With r2SCAN, we obtain for W at a Si site of the [001] Σ5 (310) symmetric tilt grain boundary in C1 (CaF2-type) CoSi2 (solute on the Si site 1.8 Å away from the interface plane, boundary area of 0.89 nm² per solute atom) (remark: not checked against measurements) an energy change on moving the solute from a substitutional site in bulk CoSi2 to the segregation site of -0.52 eV.

With r2SCAN, we obtain for CoSi2(111)/wurtzite AlN(000-1) coincidence interface with Si and N terminations respectively, B on a Si site (substitutional at the most loosely packed Si site, 1.10 nm² per solute, 9:13 supercell matching, rotation 13.9°, in-plane strain in AlN of 0.7% and 0.7%) (remark: not checked against measurements; an idealized interface, with no sites tried inside the AlN) an energy change on moving the solute from a substitutional site in bulk CoSi2 to the segregation site of 0.09 eV.